An F atom (bonded to Ta; F-Ta 1.84 Å) of intact adsorbed TaF5 on Si(100)-(2×1), with one H on each dimer atom (coverage 0.85 per nm²) was studied in r2SCAN ΔSCF on r2SCAN+rVV10 geometries (remark: its lab check passed, but had no case like this), where its F 1s core-level binding energy (CLBE, from the surface's pre-adsorption vacuum level, aligned to one measured peak) equals 691.46 eV.

Within PBEsol ΔSCF on r2SCAN+rVV10 geometries, an F atom (in C5H2F5O2; bonded to C; one of 4 alike) of reacted hexafluoroacetylacetone (enol) (split into C5H2F5O2 (on Ti) and F (on Ti)) on clean TiN(100) (coverage 0.86 per nm²) (remark: its lab check passed, but had no case like this; other products may be lower) is found to have a F 1s binding energy (referenced to the Fermi level, calibrated to one measured line) of 688.79 eV.

An added F atom (bonded to 1 Si at 1.58 Å; 4.1 Å into the amorphous SiO2 from the interface) at a Si dangling bond (backed by three O) with added F (charge 0; 3.9 Å into the amorphous SiO2 from the interface) in a stack of SiO2 on Si(001) (model 3) was studied in PBEsol ΔSCF on HSE06 geometries (remark: atoms' shifts narrowly missed their lab check; one small model of the interface), where its F 1s core-level binding energy referenced to the Si VBM, calibrated against one measured line equals 686.82 eV.

An F atom (bonded to Ga of the surface; accepting an H bond from O) of reacted HF (split into F (on Ga) and H (on O)) on amorphous InGaZnO4 with 6.9 OH per nm² (coverage 0.86 per nm²) was studied in r2SCAN ΔSCF on r2SCAN+rVV10 geometries (remark: its lab check passed, but had no case like this; one small patch, and a learned potential made the glass; the surface is metastable, as it has a lower form; other products may be lower), where its F 1s core-level binding energy (CLBE, from the surface's pre-adsorption vacuum level, aligned to one measured peak) equals 689.21 eV.

Within PBEsol ΔSCF on r2SCAN+rVV10 geometries, an F atom (bonded to Br; accepting 2 H bonds from O; one of 3 alike) of intact adsorbed BrF3 on hydroxylated (0001) surface of α-Al2O3 with a bridging OH density of 15.3 nm⁻² (coverage 0.73 per nm²) (remark: its lab check passed, but had no case like this; less sure, as electrons probably drifted into a level that the hole pulls down) is found to have a F 1s core-level binding energy (CLBE, from the surface's pre-adsorption vacuum level, aligned to one measured peak) of 689.20 eV.

Within HSE06 ΔSCF on r2SCAN+rVV10 geometries, an F atom (bonded to Ta; F-Ta 1.87 Å; one of 4 alike) of intact adsorbed TaF5 on am-SiO2 with a surface OH concentration of 4.1 per nm² (coverage 0.69 per nm²) (remark: its lab check passed, but had no case like this; one small patch, and a learned potential made the glass; the surface is metastable, as it has a lower form) is found to have a F 1s core-level binding energy (CLBE, from the surface's pre-adsorption vacuum level, aligned to one measured peak) of 691.49 eV.

Within HSE06 ΔSCF on r2SCAN+rVV10 geometries, an F atom (bonded to Ti; one of 4 alike) of gaseous titanium tetrafluoride (TiF4) (isolated molecule) is found to have a F 1s core ionization energy (vacuum-level reference, calibrated using one measured peak) of 692.85 eV and a F 1s core-level shift (CLS) from the line of F bound to H in gas-phase HF of -1.46 eV.

An F atom (bonded to C, and to Hf of the surface) of intact adsorbed CHF3 on am-HfO2 with a surface OH concentration of 6.7 per nm² (coverage 0.84 per nm²) was studied in PBEsol ΔSCF on r2SCAN+rVV10 geometries (remark: its lab check passed, but had no case like this; one small patch, and a learned potential made the glass), where its F 1s core-level binding energy (CLBE, from the surface's pre-adsorption vacuum level, aligned to one measured peak) equals 693.00 eV.

An F atom (bonded to Hf, and to Ru of the surface; one of 2 alike) of intact adsorbed HfF4 on Ru(0001)-(2×2) with 0.25 ML of O in hcp sites (coverage 0.99 per nm²) was studied in RPBE ΔSCF on r2SCAN+rVV10 geometries (remark: its lab check passed, but had no case like this), where its F 1s binding energy (referenced to the Fermi level, calibrated to one measured line) equals 683.97 eV.

Within PBEsol ΔSCF on r2SCAN+rVV10 geometries, an F atom (bonded to Al and Ru of the surface; one of 2 alike) of reacted SF6 (split into F3S (on Ru), 2 × F (on Al and Ru) and F (on Al)) on bare RuAl(110) (coverage 1.00 per nm²) (remark: its lab check passed, but had no case like this; other products may be lower) is found to have a F 1s binding energy (referenced to the Fermi level, calibrated to one measured line) of 684.02 eV.

Within RPBE ΔSCF on r2SCAN+rVV10 geometries, an F atom (bonded to 2 Al of the surface) of reacted WF6 (split into F5W (on Al and Ni) and F (on Al)) on clean NiAl(110) (coverage 1.08 per nm²) (remark: its lab check passed, but had no case like this; other products may be lower) is found to have a F 1s binding energy (referenced to the Fermi level, calibrated to one measured line) of 684.85 eV.

Within PBEsol ΔSCF on r2SCAN+rVV10 geometries, an F atom (bonded to Mo; F-Mo 1.83 Å; one of 2 alike) of intact adsorbed MoF6 on clean Co(0001) surface (coverage 1.19 per nm²) (remark: its lab check passed, but had no case like this; at best metastable, as a reacted form is lower; a charge-transfer final state, so the main line may lie higher) is found to have a F 1s binding energy (referenced to the Fermi level, calibrated to one measured line) of 683.88 eV.

Within r2SCAN ΔSCF on r2SCAN+rVV10 geometries, an F atom (bonded to Ir of the surface; one of 2 alike) of reacted XeF2 (split into Xe (on Ir) and 2 × F (on Ir)) on Ir(111)-(2×2) with 0.25 ML of O in fcc sites (coverage 0.98 per nm²) (remark: its lab check passed, but had no case like this; other products may be lower) is found to have a F 1s binding energy (referenced to the Fermi level, calibrated to one measured line) of 681.80 eV.

An F atom (bonded to Ta of the surface) of reacted HF (split into F (on Ta) and H (on Ta)) on clean cubic TaN(100) in a distorted geometry (coverage 0.65 per nm²) was studied in PBEsol ΔSCF on r2SCAN+rVV10 geometries (remark: its lab check passed, but had no case like this; the thin slab distorts; the surface is metastable, as it has a lower form; the slab is probably too thin, so it may be 0.4 eV off; other products may be lower), where its F 1s binding energy (referenced to the Fermi level, calibrated to one measured line) equals 684.27 eV.

Within r2SCAN ΔSCF on r2SCAN+rVV10 geometries, a surface F atom (bonded to H and Al; donating an H bond to Cl; level with the adsorbate-free surface's top heavy atom) beside reacted HCl (split into Cl (on Al) and H (on F)) on AlN(0001) with 75% F coverage relative to the top-layer Al sites (coverage 1.00 per nm²) (remark: its lab check passed, but had no case like this; the slab has an unscreened polarization field; the slab's own field lowers the top's lines by roughly 0.55 eV against the substrate's; other products may be lower) is found to have a F 1s core-level binding energy (CLBE, from the surface's pre-adsorption vacuum level, aligned to one measured peak) of 693.47 eV.

Within r2SCAN ΔSCF on r2SCAN+rVV10 geometries, an F atom (in F3S; bonded to S; F-S 1.55 Å; one of 2 alike) of reacted SF6 (split into F3S (on O) and 3 × F (on Mo)) on (110) surface of molybdenum with a 2×1 superstructure of oxygen in threefold hollows at half-monolayer coverage (coverage 0.89 per nm²) (remark: its lab check passed, but had no case like this; other products may be lower) is found to have a F 1s binding energy (referenced to the Fermi level, calibrated to one measured line) of 687.35 eV.